Simulation summary

With r2SCAN meta-GGA, we obtain for V5S6 (P-31c) a field gradient Vzz (S) of -3.19 ×10²¹ V/m², a field gradient's asymmetry (S) of 0.25, a quadrupole coupling size (S) of 5.35 MHz and a highest NQR line (S) of 2.70 MHz.
With r2SCAN+rVV10, we obtain for NaCa2ScTe4 (P2/m) a field gradient Vzz (Na) of 0.094 ×10²¹ V/m², a field gradient's asymmetry (Na) of 0.24, a quadrupole coupling size (Na) of 0.235 MHz, a highest NQR line (Na) of 0.119 MHz, a field gradient Vzz (Sc) of -1.88 ×10²¹ V/m² and a field gradient's asymmetry (Sc) of 0.09.
Calculations on LiGd(CN2)2 (P21/m) with r2SCAN meta-GGA yield a field gradient Vzz (Li) of 0.153 ×10²¹ V/m², a field gradient's asymmetry (Li) of 0.47, a quadrupole coupling size (Li) of 0.148 MHz, a highest NQR line (Li) of 0.077 MHz, a field gradient Vzz (Gd) of 12.6 ×10²¹ V/m² and a field gradient's asymmetry (Gd) of 0.42.
With r2SCAN+rVV10, we obtain for C15H18N2O4S (P-1) a field gradient Vzz (S) of 3.61 ×10²¹ V/m², a field gradient's asymmetry (S) of 0.23, a quadrupole coupling size (S) of 6.05 MHz and a highest NQR line (S) of 3.05 MHz.
Calculations on Sc4Ru3Ge (R-3m) with r2SCAN meta-GGA yield a field gradient Vzz (Ge) of -0.34 ×10²¹ V/m², a field gradient's asymmetry (Ge) of 0.00, a quadrupole coupling size (Ge) of 1.62 MHz and a highest NQR line (Ge) of 0.271 MHz.
Calculations on 1T-tantalum carbosulfide (P-3m1) with r2SCAN+rVV10 yield a field gradient Vzz (Ta) of -8.05 ×10²¹ V/m², a field gradient's asymmetry (Ta) of 0.00, a quadrupole coupling size (Ta) of 617 MHz, a highest NQR line (Ta) of 132 MHz, a field gradient Vzz (C) of 0.08 ×10²¹ V/m² and a field gradient's asymmetry (C) of 0.00.
Calculations on C10H4ClNO2S2 (Pnma) with r2SCAN+rVV10 yield a field gradient Vzz (N) of -8.81 ×10²¹ V/m², a field gradient's asymmetry (N) of 0.01, a quadrupole coupling size (N) of 4.36 MHz, a highest NQR line (N) of 3.27 MHz, a field gradient Vzz (Cl) of 6.51 ×10²¹ V/m² and a field gradient's asymmetry (Cl) of 0.54.
Calculations on RbSnS3 (P-1) with r2SCAN+rVV10 yield a field gradient Vzz (Rb) of 2.42 ×10²¹ V/m², a field gradient's asymmetry (Rb) of 0.17, a quadrupole coupling size (Rb) of 7.81 MHz, a highest NQR line (Rb) of 3.92 MHz, a field gradient Vzz (Sn) of -5.34 ×10²¹ V/m² and a field gradient's asymmetry (Sn) of 0.33.